First-principles data

At the RPBE//r2SCAN+rVV10 level, the ligand transfer F* + Hacac → acac* + HF, which hands acac to the added Hf atom (originally bonded to 6 F) on HfF4(100) slab with one more HfF4 unit (1.52 nm² cell) (remark: not checked against measurements) shows an adsorption energy before reaction (negative if bound) of -0.06 eV, a reaction energy (from the separated reactants to the separated products) of -0.13 eV, a reaction energy (from the separated reactants to the adsorbed products, before desorption) of -0.21 eV, a desorption energy of the gaseous product of 0.08 eV and a reaction energy (from the separated reactants to the separated products, in the surface's lowest form found) of -0.51 eV.

At the rev-vdW-DF2//r2SCAN+rVV10 level, the reaction O-H* + SiH3(NiPr2) → O-SiH3* + HNiPr2 (first ligand exchange) on wurtzite ZnO(10-10), hydroxylated with 3.0 nm⁻² terminal OH, 3.0 nm⁻² bridging OH and 3.0 nm⁻² H2O (1.34 nm² cell) (remark: not checked against measurements) shows an adsorption energy before reaction (negative if bound) of -0.59 eV, a reaction energy (from the separated reactants to the separated products) of -0.04 eV, a reaction energy (from the separated reactants to the separated products, at the best site found) of -0.68 eV, a reaction energy (from the separated reactants to the adsorbed products, before desorption) of -0.72 eV and a desorption energy of the gaseous product of 0.67 eV.

According to r2SCAN+rVV10, the etch step (*Ge)2(*GeBr)GeBr + H(g) → (*Ge)(*GeBr)GeHBr + *Ge• (H• breaking the Ge-Ge back bond) on Br-terminated Ge(100)-(2×1) (one Br per dimer atom) (1.28 nm² cell) (remark: not checked against measurements) has an adsorption energy before reaction (negative if bound) of -0.09 eV and a reaction energy (from the separated reactants to the product) of -0.93 eV.

At the HSE06-D3(BJ)//r2SCAN+rVV10 level, the etch step (*C)3CH + F(g) → (*C)3C• + HF(g) (F• taking H) on H-terminated diamond(111) with one H per top C atom (0.88 nm² cell) (remark: not checked against measurements; its electronic state is in doubt; the gas has taken charge in one state, which semilocal DFT tends to put too low) shows an adsorption energy before reaction (negative if bound) of -0.91 eV.

At the rev-vdW-DF2//r2SCAN+rVV10 level, the reaction InMe3 → InMe2* + Me* (dissociative adsorption) on Ru(0001) with a 0.25 ML p(2×2) O overlayer in hcp hollow sites (1.01 nm² cell) (remark: not checked against measurements) shows an adsorption energy before reaction (negative if bound) of -1.08 eV and a reaction energy (from the separated reactants to the product) of -1.52 eV.

According to HSE06-D3(BJ)//r2SCAN+rVV10, the etch step Cl2(g) → Cl (on a further Si and a further Si) + Cl (on the site's own Si), with the surface's Si-Si parted (the first reaction of Cl2 near the Si-Si back bond of (*Si)2SiF2; once the site has reacted with 1 F2) on F-terminated Si(100)-(2×1) (one F per dimer atom) (1.18 nm² cell) (remark: not checked against measurements) has an adsorption energy before reaction (negative if bound) of -0.21 eV and a reaction energy (from the separated reactants to the product) of -1.13 eV.

At the HSE06-D3(BJ)//r2SCAN+rVV10 with a ωB97M-V cluster correction level, the reaction O-H* + Ti(C5Me5)(OMe)3 → O-Ti(OMe)3* + C5Me5H (first ligand exchange) on α-cristobalite SiO2(101) with 4.9 single silanols per nm² (1.63 nm² cell) (remark: not checked against measurements) shows an adsorption energy before reaction (negative if bound) of -1.34 eV, a reaction energy (from the separated reactants to the separated products) of -0.78 eV, a reaction energy (from the separated reactants to the adsorbed products, before desorption) of -0.84 eV and a desorption energy of the gaseous product of 0.05 eV.

At the HSE06-D3(BJ)//r2SCAN+rVV10 level, the reaction Zn(C2H5)2(g) → ZnC2H5* + C2H5* (dissociative adsorption; ZnC2H5 goes to the Al adatom and C2H5 to the Al rest atom) at an adatom and the nearest rest atom (bare Al and bare Al) on bare AlN(0001) with a (2×2) Al adatom reconstruction (1.00 nm² cell) (remark: not checked against measurements) shows an adsorption energy before reaction (negative if bound) of -1.15 eV and a reaction energy (from the separated reactants to the product) of -2.43 eV.

At the ωB97M-V//r2SCAN+rVV10 level, the ligand transfer F* + TiCl4 → Cl* + TiFCl3, which hands Cl to a top Al atom (originally bonded to 6 F; already with 1 Cl in place of as many F) on six-coordinate site of α-AlF3(01-12) (1.92 nm² cell) (remark: not checked against measurements) shows an adsorption energy before reaction (negative if bound) of -1.57 eV.

According to HSE06-D3(BJ)//r2SCAN+rVV10, the reaction O-H* + WF6 → O-WF5* + HF (first ligand exchange) on GaAs(110) with Ga-OH and As-H surface groups, one on each top Ga and As atom (1.35 nm² cell) (remark: not checked against measurements) has an adsorption energy before reaction (negative if bound) of -1.08 eV, a reaction energy (from the separated reactants to the separated products) of -1.00 eV, a reaction energy (from the separated reactants to the adsorbed products, before desorption) of -1.71 eV and a desorption energy of the gaseous product of 0.70 eV.

According to HSE06-D3(BJ)//r2SCAN+rVV10, the reaction Si-N-H* + Si2Cl6 → Si-N-Si(SiCl3)Cl2* + HCl (next cycle's ligand exchange; following N-H* + SiCl4 → N-SiCl3* + HCl and then N-SiCl3* + NH3 → N-SiCl2(NH2)* + HCl and then N-SiCl2(NH2)* + NH3 → N-SiCl(NH2)2* + HCl and then N-SiCl(NH2)2* + NH3 → N-Si(NH2)3* + HCl; the grafted Si is bonded to one NH of the surface; SiCl3 = trichlorosilyl) on NH2/NH-terminated β-Si3N4(0001) (6.0 and 6.0 nm⁻², respectively) (1.50 nm² cell) (remark: not checked against measurements) has an adsorption energy before reaction (negative if bound) of -1.15 eV, a reaction energy (from the separated reactants to the separated products) of -0.47 eV, a reaction energy (from the separated reactants to the separated products, at the best site found) of -0.55 eV, a reaction energy (from the separated reactants to the adsorbed products, before desorption) of -0.88 eV and a desorption energy of the gaseous product of 0.41 eV.

At the RPBE//r2SCAN+rVV10 level, the reaction H2O → OH* + H* (dissociative adsorption) on W(110), with half a layer of O in threefold hollows (2×1) (1.13 nm² cell) (remark: not checked against measurements) shows an adsorption energy before reaction (negative if bound) of -0.13 eV, a reaction energy (from the separated reactants to the product) of 0.07 eV and a reaction energy (from the separated reactants to the product, at the best site found) of -0.88 eV.

At the RPBE//r2SCAN+rVV10 level, the reaction O-Zr(C5H5)(NMe2)2* + H2O → O-Zr(C5H5)(NMe2)(OH)* + HNMe2 (co-reactant's ligand exchange; following O-H* + ZrCp(NMe2)3 → O-Zr(C5H5)(NMe2)2* + HNMe2; the grafted Zr is bonded to two O and one OH of the surface) on (001) surface of monoclinic ZrO2, hydroxylated with 7.5 bridging OH per nm² (1.07 nm² cell) (remark: not checked against measurements) shows an adsorption energy before reaction (negative if bound) of -0.19 eV, a reaction energy (from the separated reactants to the separated products) of -1.44 eV, a reaction energy (from the separated reactants to the separated products, at the best site found) of -2.01 eV, a reaction energy (from the separated reactants to the adsorbed products, before desorption) of -0.62 eV and a desorption energy of the gaseous product of -0.82 eV.

According to HSE06-D3(BJ)//r2SCAN+rVV10, the etch step F2(g) → F (on a further Ge and a further Si) + F (on the site's neighbour Si), with the surface's Ge-Si parted (the first reaction of F2 near the Ge-Si back bond of (*Ge)(*Si)(*SiF)GeF) on F/Si0.5Ge0.5(100)-(2×1) at a coverage of one F on each dimer atom (at a site with one Ge that starts bonded to F at 1.75, Si at 2.40, Si at 2.47 and Ge at 2.44 Å, 1.22 nm² cell) (remark: not checked against measurements; one random arrangement of the alloy) has an adsorption energy before reaction (negative if bound) of 0.00 eV and a reaction energy (from the separated reactants to the product) of -6.37 eV.

According to r2SCAN+rVV10, the ligand transfer F* + Zn(acac)2 → acac* + ZnF(acac), which hands acac to a top La atom (originally bonded to 9 F) on LaF3(0001) (1.33 nm² cell) (remark: not checked against measurements) has an adsorption energy before reaction (negative if bound) of -2.00 eV, a reaction energy (from the separated reactants to the separated products) of 0.73 eV, a reaction energy (from the separated reactants to the adsorbed products, before desorption) of -1.15 eV, a desorption energy of the gaseous product of 1.88 eV and a reaction energy (from the separated reactants to the separated products, in the surface's lowest form found) of 0.54 eV.

At the r2SCAN+rVV10 level, the reaction OH* + NH3 → NH2* + H2O (surface group's replacement) on hydroxyl-covered (0001) face of hexagonal La2O3 with an areal density of 10.0 OH nm⁻² (1.20 nm² cell) (remark: not checked against measurements) shows an adsorption energy before reaction (negative if bound) of -0.61 eV and a reaction energy (from the separated reactants to the separated products, at the best site found) of 0.91 eV.

According to rev-vdW-DF2//r2SCAN+rVV10, the ligand transfer F* + BBr3 → Br* + BFBr2, which hands Br to a top Al atom (originally bonded to 4 F and 2 O) on amorphous AlOF (1.39 nm² cell) (remark: not checked against measurements; one site of one small amorphous model; the starting site has a lower form) has an adsorption energy before reaction (negative if bound) of -0.37 eV, a reaction energy (from the separated reactants to the separated products) of -0.28 eV and a reaction energy (from the separated reactants to the adsorbed products, before desorption) of 0.21 eV.

At the ωB97M-V//r2SCAN+rVV10 level, the reaction O-H* + Mn(iPr-amd)2 → O-Mn(iPr-amd)* + HiPr-amd (first ligand exchange; iPr-amd = N,N'-diisopropylacetamidinato) on hydroxylated monoclinic HfO2(-111), with 2.3 terminal OH and 2.3 bridging OH per nm² (1.31 nm² cell) (remark: not checked against measurements) shows an adsorption energy before reaction (negative if bound) of -2.39 eV, a reaction energy (from the separated reactants to the separated products) of -1.14 eV, a reaction energy (from the separated reactants to the separated products, at the best site found) of -1.44 eV, a reaction energy (from the separated reactants to the adsorbed products, before desorption) of -2.21 eV and a desorption energy of the gaseous product of 1.07 eV.

According to r2SCAN+rVV10, the ligand transfer O* + NbF5 → O-NbF4* + F*, which hands F to a top Sn atom (originally bonded to 5 O) on bare rutile-phase SnO2(110) slab (1.29 nm² cell) (remark: not checked against measurements; sensitive to the slab's thickness) has an adsorption energy before reaction (negative if bound) of -2.58 eV.

According to r2SCAN+rVV10, the ligand transfer F* + SiCl4 → Cl* + SiFCl3, which hands Cl to a top In atom (originally bonded to 6 F; already with 2 Cl in place of as many F) on InF3(01-12) (1.17 nm² cell) (remark: not checked against measurements) has an adsorption energy before reaction (negative if bound) of -0.48 eV.

According to RPBE//r2SCAN+rVV10, the reaction WCl5 → WCl4* + Cl* (dissociative adsorption) on Pt(111) clean surface (1.07 nm² cell) (remark: not checked against measurements; its electronic state is in doubt) has an adsorption energy before reaction (negative if bound) of -0.17 eV, a reaction energy (from the separated reactants to the product) of -0.75 eV and a reaction energy (from the separated reactants to the product, at the best site found) of -0.78 eV.

According to r2SCAN+rVV10, the etch step *NH + HF(g) → F (on 1 W) + *NH-H (HF splitting its H-F bond; once the site has reacted with 1 HF) on bare tetragonal W2N(001), of the β-Mo2N type (1.46 nm² cell) (remark: not checked against measurements; the surface is metastable, as it has a lower form) has an adsorption energy before reaction (negative if bound) of -1.04 eV and a reaction energy (from the separated reactants to the product) of -2.37 eV.

According to RPBE//r2SCAN+rVV10, the etch step (*C)3Si• + SF6(g) → (*C)3SiF + SF5(g) (the dangling bond taking F from SF6) on 4H-SiC(0001):H (1 H per top Si) (0.98 nm² cell) (remark: not checked against measurements; on the hexagonally stacked one of this polytype's two terraces) has an adsorption energy before reaction (negative if bound) of -0.01 eV, a reaction energy (from the separated reactants to the separated products) of -2.41 eV, a reaction energy (from the separated reactants to the adsorbed products, before desorption) of -2.43 eV and a desorption energy of the gaseous product of 0.02 eV.

According to rev-vdW-DF2//r2SCAN+rVV10, the reaction NH3(g) → NH2* + H* (dissociative adsorption; NH2 goes to the In atom and H to the P atom) at two bonded surface atoms (bare In and bare P) on InP(110) (clean surface) (1.47 nm² cell) (remark: not checked against measurements) has an adsorption energy before reaction (negative if bound) of -1.12 eV, a reaction energy (from the separated reactants to the product) of 0.52 eV and a reaction energy (from the separated reactants to the product, at the best site found) of -0.07 eV.